r²SCAN on HSE06 geometries run on h-BN, complex formed by a carbon-on-nitrogen substitution and a magnesium-on-boron substitution (C_N–Mg_B), at the measured lattice, charge +1, spin 1/2, about Cs symmetry, nucleus: C with 2 B at 1.49 Å and 1 Mg at 2.10 Å, part of the defect, 2.69 Å from the atom with the most spin (remark: in a test radical the isotropic part was over 25% off the all-electron value) finished: carbon-13 contact hyperfine coupling = 25.4 MHz, axial component b of the carbon-13 hyperfine tensor (A∥ = a + 2b) = -48.2 MHz
HSE06 run on 4H-CSi, complex formed by a titanium-on-silicon substitution and an oxygen interstitial (Ti_Si–O_i), 4H polytype, charge +1, spin 1/2, on the quasi-cubic site of Si, about Cs symmetry, nucleus: C with 4 Si at 1.88 to 1.89 Å, 2.9 Å from the atom with the most spin, mean of 2 alike finished: carbon-13 contact hyperfine coupling = 15.7 MHz, axial component b of the carbon-13 hyperfine tensor (A∥ = a + 2b) = 4.67 MHz, spin density integrated over the atom's Voronoi cell = 0.042 electrons, l = 0 projected spin population in the atom's PAW sphere = 0.003 electrons, p-projected spin magnetization within the atom's PAW sphere = 0.025 electrons
DD-PBE0 on HSE06 geometries run on cubic diamond (C), complex formed by a beryllium substitutional and a sulfur substitutional (Be_C–S_C), charge -1, spin 1/2, about Cs symmetry, nucleus: C with 3 C at 1.51 Å and 1 Be at 1.61 Å, 2.54 Å from the atom with the most spin finished: carbon-13 contact hyperfine coupling = 24.3 MHz, axial component b of the carbon-13 hyperfine tensor (A∥ = a + 2b) = 1.69 MHz, spin density integrated over the atom's Voronoi cell = 0.025 electrons
r²SCAN on HSE06 geometries run on α-Al2O3 in R-3c, C on Al's site next to Hf on Al's site, charge +1, spin 1/2, about C3 symmetry, nucleus: C with 3 O at 1.39 Å, part of the defect and with the most spin (remark: this charge is never the stable one; in a test radical the isotropic part was over 25% off the all-electron value) finished: carbon-13 contact hyperfine coupling = 558 MHz, axial component b of the carbon-13 hyperfine tensor (A∥ = a + 2b) = 79.8 MHz